| Formula | Symmetry | Method | Result |
|---|---|---|---|
| Hf3Zr3RhBi2 | P-62m | r2SCAN | quadrupole coupling size (Bi) 25.4 MHz; highest NQR line (Bi) 4.24 MHz |
| Sr2Pd2Cu15 | R-3m | r2SCAN | quadrupole coupling size (Pd) 64.2 MHz; highest NQR line (Pd) 19.3 MHz |
| CsNa2MnO4 | I-42m | r2SCAN+U | quadrupole coupling size (Na) 3.75 MHz; highest NQR line (Na) 1.88 MHz; field gradient Vzz (Mn) -1.55 ×10²¹ V/m²; field gradient's asymmetry (Mn) 0.00; quadrupole coupling size (Mn) 12.3 MHz; highest NQR line (Mn) 3.70 MHz |
| V2W3Cr2 | R-3m | r2SCAN | quadrupole coupling size (Cr) 2.06 MHz; highest NQR line (Cr) 1.03 MHz |
| KCaSbS4 | P2_1/m | r2SCAN+rVV10 | quadrupole coupling size (Ca) 1.86 MHz; highest NQR line (Ca) 0.367 MHz; field gradient Vzz (Sb) -2.58 ×10²¹ V/m²; field gradient's asymmetry (Sb) 0.69; quadrupole coupling size (Sb) 33.9 MHz; highest NQR line (Sb) 9.44 MHz |
| TiH2Cl3 | P63/mmc | r2SCAN+U+rVV10 | quadrupole coupling size (H) 0.225 MHz; highest NQR line (H) 0.169 MHz; field gradient Vzz (Cl) -6.99 ×10²¹ V/m²; field gradient's asymmetry (Cl) 0.28; quadrupole coupling size (Cl) 13.8 MHz; highest NQR line (Cl) 7.00 MHz |
| Ti2MoAl2 | C2/m | r2SCAN | quadrupole coupling size (Mo) 4.13 MHz; highest NQR line (Mo) 1.16 MHz; field gradient Vzz (Al) -1.85 ×10²¹ V/m²; field gradient's asymmetry (Al) 0.72; quadrupole coupling size (Al) 6.54 MHz; highest NQR line (Al) 1.81 MHz |
| BaNiUS4 | P-1 | r2SCAN | quadrupole coupling size (Ni) 21.9 MHz; highest NQR line (Ni) 11.8 MHz |
| Ba4InNbO8 | Cmmm | r2SCAN | quadrupole coupling size (Nb) 8.96 MHz; highest NQR line (Nb) 1.45 MHz |
| MoRuZn | I4mm | r2SCAN | quadrupole coupling size (Ru) 56.0 MHz; highest NQR line (Ru) 16.8 MHz; field gradient Vzz (Zn) -0.82 ×10²¹ V/m²; field gradient's asymmetry (Zn) 0.00; quadrupole coupling size (Zn) 2.43 MHz; highest NQR line (Zn) 0.730 MHz |
| TiCoRh4Zn2 | P4/mmm | r2SCAN | quadrupole coupling size (Co) 32.3 MHz; highest NQR line (Co) 6.92 MHz; field gradient Vzz (Rh) 1.79 ×10²¹ V/m²; field gradient's asymmetry (Rh) 0.52 |
| Ba3In2Ge2 | Immm | r2SCAN | quadrupole coupling size (Ge) 26.7 MHz; highest NQR line (Ge) 4.31 MHz |